Simulation summary

We ran r²SCAN+rVV10 on the etch step (*Si)GeI3 + I2(g) → *SiI + GeI4(g) (I2 breaking the last Ge-Si back bond) on Si(111), with one H on each top Si atom (1.15 nm² cell) (remark: crowded by its periodic images) and found that its zero-point vibrational energy correction to the adsorption energy before reaction is 0.01 eV.